{"compound": "BP", "space_group": "P63mc", "method": "HSE", "enthalpy of formation [eV/atom]": -0.5, "expt.": "BP (cubic, F-43m): formation enthalpy = -115.5 kJ/mol (298 K)"}
{"compound": "KInTe2", "space_group": "I4/mcm", "method": "r²SCANh", "enthalpy of formation [eV/atom]": -0.9}
{"compound": "ZrAl3-type Pd3Tl", "method": "r²SCAN", "enthalpy of formation [eV/atom]": -0.2}
{"compound": "Sr2Y2HfCO2N2", "space_group": "I4/mmm", "method": "r²SCAN", "enthalpy of formation [eV/atom]": -2.1}
{"compound": "Cd2Be5Te7", "space_group": "I-4m2", "method": "r²SCAN+rVV10", "enthalpy of formation [eV/atom]": -0.4}
{"compound": "La2Cu2Te", "space_group": "R-3m", "method": "r²SCAN", "enthalpy of formation [eV/atom]": -0.8}
{"compound": "LaUS2", "space_group": "R-3m", "method": "r²SCAN", "enthalpy of formation [eV/atom]": -2.1}
{"compound": "Fe3Ga2", "space_group": "C2/m", "method": "r²SCAN", "enthalpy of formation [eV/atom]": -0.1}
{"compound": "AuSbF6", "space_group": "P-1", "method": "r²SCAN+rVV10", "enthalpy of formation [eV/atom]": -2.0}
{"compound": "NaB5C", "space_group": "P4mm", "method": "r²SCAN", "enthalpy of formation [eV/atom]": -0.2}
{"compound": "Sr6Mg2As2Te5", "space_group": "R-3m", "method": "r²SCAN+rVV10", "enthalpy of formation [eV/atom]": -1.7}
{"compound": "NaSrCu2ScZrSe6", "space_group": "P21", "method": "r²SCAN", "enthalpy of formation [eV/atom]": -1.5}